Simulation summary

Ba2GeSe4 (P21/m) / LDA (remark: doubtful: it includes the strain energy of another functional's geometry) / formation enthalpy: -1.34 eV per atom
Ta2Al3Sn (Fmmm) / HSE / formation enthalpy: -0.03 eV per atom
MgLaIr2Ge2 (P-3m1) / BLYP / formation enthalpy: -0.69 eV per atom
ordered Rb2S0.5Se0.5 (R-3m) / rVV10 / formation enthalpy: -1.14 eV per atom
Bi2TlO4F (C2/m) / SevenNet-l3i5 (machine-learned potential) / formation enthalpy: -1.26 eV per atom
K4OCl2 (I4/mmm) / WC (remark: doubtful: it includes the strain energy of another functional's geometry) / formation enthalpy: -1.58 eV per atom
VFePt2 (P4/mmm) / PET-OMat-S (machine-learned potential) / formation enthalpy: -0.41 eV per atom
NaLi2LaP2 (P-3m1) / LDA / formation enthalpy: -0.98 eV per atom
ordered NaIn0.5Al0.5Se0.5S1.5 (P1) / r²SCAN / formation enthalpy: -1.23 eV per atom
Ti4ZnCoN2 (Amm2) / RPA@r²SCAN / formation enthalpy: -1.01 eV per atom
KBa2SbO (P4/mmm) / HSE / formation enthalpy: -1.60 eV per atom
ZrNb4VN6 (R3) / r²SCAN+SOC / formation enthalpy: -1.37 eV per atom